Simulation summary

r²SCAN molecular dynamics predicts that the recoil ejection of Hf from the surface of rearranged form of bare monoclinic HfO2(001), then modified (O replaced by 2 Cl: 2.8 per nm²) (kick along the outward normal to the Hf atom, which has 4 Hf-O and 2 Hf-Cl bonds to the surface and lies 3.39 Å below the highest atom, 1.06 nm² cell at 0 K, one trajectory after a recoil of 15.22 eV, the departing fragment being the kicked atoms with any ligands that hung on them, less any that have broken away) (remark: may be off, as the trajectory didn't conserve energy well) has a Δz of the departing fragment at 14.43 fs of 0.57 angstrom, a Δz of the departing fragment at 27.44 fs of 1.01 angstrom, a Δz of the departing fragment at 45.32 fs of 1.50 angstrom, a Δz of the departing fragment at 69.32 fs of 2.04 angstrom, a Δz of the departing fragment at 96.31 fs of 2.52 angstrom and a Δz of the departing fragment at 135.31 fs of 3.02 angstrom.

r²SCAN molecular dynamics predicts that the recoil ejection of AlO from the surface of initially bare Al(110), then modified (added O: 4.4 per nm²) (kick along the outward normal to the group AlO as a whole with ligands that it shared with its neighbours, which has 1 Al-Al, 3 Al-O and 1 O-Al bonds to the surface and whose Al lies 0.94 Å below the highest atom, 0.90 nm² cell at 0 K, one trajectory after a recoil of 11.85 eV, the departing fragment being the kicked atoms with any ligands that hung on them, less any that have broken away) has a Δz of the departing fragment at 7.54 fs of 0.53 angstrom, a Δz of the departing fragment at 16.08 fs of 1.06 angstrom, a Δz of the departing fragment at 26.17 fs of 1.56 angstrom, a Δz of the departing fragment at 40.06 fs of 2.05 angstrom, a Δz of the departing fragment at 62.56 fs of 2.51 angstrom and a Δz of the departing fragment at 83.57 fs of 3.04 angstrom.